DFT results

α-quartz SiO2(0001) surface with 9.7 geminal OH groups per nm², etch step (*O)2SiF2 + PF5(g) → (*O)SiF3 + *OPF4 (PF5 breaking the Si-O back bond), 1.44 nm² cell | r2SCAN+rVV10 (remark: charges from the smooth valence density) | AIM atomic charge of the reacting O at the TS geometry -1.55 e | AIM atomic charge of the reacting Si at the TS geometry 3.27 e | AIM atomic charge of the reacting P at the TS geometry 3.85 e | AIM atomic charge of the reacting F at the TS geometry -0.82 e